Computed values

crystal & symmetry & case & theory & remark & result \\
\hline
HfZrTi2O8 & I-4 & +0.5% biaxial strain in the (001) plane & DFT (PBE) & - & energy relative to the unstrained cell 0.645 meV/atom; mean in-plane stress, positive in tension 2.188 GPa \\
Sn₃PO₄F₃ & No. 146 & +1.6% uniaxial strain along [1-100] & DFT (PBE) & - & energy relative to the unstrained cell -0.003 meV/atom; uniaxial stress, positive in tension 0.275 GPa \\
ordered Ga₀.₅Al₀.₅N & No. 156 & +2.4% biaxial strain in the (0001) plane, other dimensions held & PET-MAD-S 1.6+D3(BJ) (machine-learned potential) & - & energy relative to the unstrained cell 18.32 meV/atom; mean in-plane stress, positive in tension 10.80 GPa \\
zinc metastannate & No. 12 & -1.5% uniaxial strain along [001] & rigid-ion Morse (force field) & - & energy relative to the unstrained cell 1.034 meV/atom; uniaxial stress, positive in tension -1.780 GPa \\
alpha-Si3N4 & P31c & +5.4% shear strain between [0001] and [1-100] & DFT (PBEsol) & - & energy relative to the unstrained cell 11.62 meV/atom; shear stress 6.474 GPa \\
Sc2GaAl3N6 & Cm & -2% biaxial strain in the (100) plane & PET-OMAD-S+D3(BJ) (machine-learned potential) & - & energy relative to the unstrained cell 12.95 meV/atom; mean in-plane stress, positive in tension -11.47 GPa \\
bcc tantalum & - & +3% biaxial strain in the (110) plane & TPSS & doubtful & energy relative to the unstrained cell 27.35 meV/atom \\
Sr2RuNbO6 & P4/mmm & -4.5% biaxial strain in the (001) plane & MACE-MPA-0 (machine-learned potential) & - & energy relative to the unstrained cell 55.43 meV/atom; mean in-plane stress, positive in tension -16.34 GPa \\
GaIn₃N₃As & No. 38 & +3% shear strain between [001] and [100] & DFT (PBEsol) & - & energy relative to the unstrained cell 2.567 meV/atom; shear stress 1.612 GPa \\
LiSbSe₂ & No. 141 & -1.5% biaxial strain in the (100) plane & r2SCAN meta-GGA & - & energy relative to the unstrained cell 4.063 meV/atom; mean in-plane stress, positive in tension -1.960 GPa \\
sodium thioarsenate & No. 114 & -2.4% biaxial strain in the (100) plane & DFT (PBE) & - & energy relative to the unstrained cell 4.478 meV/atom; mean in-plane stress, positive in tension -1.189 GPa \\
HgZnTe2 & R3m & +1.2% biaxial strain in the (11-20) plane & Stillinger-Weber (force field) & - & energy relative to the unstrained cell 2.016 meV/atom; mean in-plane stress, positive in tension 0.875 GPa \\
Bi2Sb4Se3Te6 & - & sheet, +4% biaxial strain in its plane & PET-OMat-S+D3(BJ) (machine-learned potential) & - & energy relative to the unstrained cell 21.03 meV/atom; mean in-plane stress, positive in tension 2.556 N/m \\
Cd4SSe2Te & P3m1 & +1% biaxial strain in the (0001) plane & DFT (PBE) & - & energy relative to the unstrained cell 1.224 meV/atom; mean in-plane stress, positive in tension 0.730 GPa \\
silicon carbide & No. 186 & +1% biaxial strain in the (0001) plane & PET-OMat-S (machine-learned potential) & - & energy relative to the unstrained cell 3.660 meV/atom; mean in-plane stress, positive in tension 5.470 GPa \\
PtHfSe₄ & No. 10 & +3% biaxial strain in the (100) plane & PET-OMat-S+D3(BJ) (machine-learned potential) & - & energy relative to the unstrained cell 13.35 meV/atom; mean in-plane stress, positive in tension 3.051 GPa \\
Ba2SrTi3O9 & P3m1 & -1% uniaxial strain along [1-100] & DFT (PBE) & - & energy relative to the unstrained cell 0.540 meV/atom; uniaxial stress, positive in tension -1.464 GPa \\
RbCu4S3 & P4/mmm & +3.6% shear strain between [110] and [001] & PET-OMat-S (machine-learned potential) & - & energy relative to the unstrained cell 1.452 meV/atom; shear stress 0.699 GPa \\
indium arsenide & - & -1.6% biaxial strain in the (001) plane & DFT (PBE) & - & energy relative to the unstrained cell 3.298 meV/atom; mean in-plane stress, positive in tension -1.146 GPa \\
ordered GeS₀.₅Se₀.₅ & No. 31 & +3.6% shear strain between [100] and [001] & rVV10 & - & energy relative to the unstrained cell 3.222 meV/atom; shear stress 1.223 GPa \\
ordered GaP₀.₂₅As₀.₂₅Sb₀.₅ & No. 8 & +1.6% biaxial strain in the (001) plane & PW91 & - & energy relative to the unstrained cell 4.109 meV/atom; mean in-plane stress, positive in tension 1.631 GPa \\
ScLaB₂O₆ & No. 148 & +0.75% uniaxial strain along [11-20] & MACE-MPA-0 (machine-learned potential) & - & energy relative to the unstrained cell 0.303 meV/atom; uniaxial stress, positive in tension 1.092 GPa \\
Cs3Sb2I9 & P-3m1 & +1.6% biaxial strain in the (0001) plane & SevenNet-l3i5 (machine-learned potential) & - & energy relative to the unstrained cell 0.739 meV/atom; mean in-plane stress, positive in tension 0.138 GPa \\
theta-alumina & - & +3% biaxial strain in the (001) plane, other dimensions held & DFT (PBE) & - & energy relative to the unstrained cell 22.45 meV/atom; mean in-plane stress, positive in tension 11.81 GPa \\
Al₃Ga₃P₅As & No. 25 & -1% uniaxial strain along [100] & GFN1-xTB (tight binding) & - & energy relative to the unstrained cell 0.632 meV/atom; uniaxial stress, positive in tension -0.947 GPa \\
Co4GeSi3 & R3 & +1% biaxial strain in the (0001) plane & DFT (PBEsol) & - & energy relative to the unstrained cell 2.636 meV/atom; mean in-plane stress, positive in tension 4.016 GPa \\
Ge7Si & Pmm2 & +3% biaxial strain in the (100) plane, other dimensions held & DFT (PBEsol) & - & energy relative to the unstrained cell 20.47 meV/atom; mean in-plane stress, positive in tension 4.423 GPa \\
cubic antiperovskite SnCa₃O & - & -1.5% biaxial strain in the (001) plane & MACE-MPA-0+D3(BJ) (machine-learned potential) & - & energy relative to the unstrained cell 3.720 meV/atom; mean in-plane stress, positive in tension -1.814 GPa \\
NbScSr₂O₆ & No. 87 & +3% uniaxial strain along [100] & WC & - & energy relative to the unstrained cell 7.639 meV/atom; uniaxial stress, positive in tension 6.242 GPa \\
ordered InP₀.₅As₀.₅ & No. 8 & +0.8% biaxial strain in the (001) plane & DFT (PBEsol) & - & energy relative to the unstrained cell 1.234 meV/atom; mean in-plane stress, positive in tension 0.948 GPa \\
Ga₂SiTe & No. 156 & +2% biaxial strain in the (0001) plane & r2SCAN+rVV10 & - & energy relative to the unstrained cell 8.994 meV/atom; mean in-plane stress, positive in tension 2.520 GPa \\
NiFeB₂ & No. 31 & +2% biaxial strain in the (001) plane & SevenNet-0 (machine-learned potential) & - & energy relative to the unstrained cell 5.684 meV/atom; mean in-plane stress, positive in tension 5.588 GPa \\